Computed values

When rhombohedral BaSr3In3 in R-3m, #166 is calculated with r2SCAN, the bulk modulus B0 is 24 GPa.
When monoclinic CmI2Br in C2/m, #12 is calculated with r2SCAN+rVV10 shifted to the HSE06 gap, the n(589 nm) at 41° from c is 2.01, the index of refraction along b at a wavelength of 589 nm is 2.05 and the refractive index n at 22° from [100] (λ = 589 nm) is 2.09.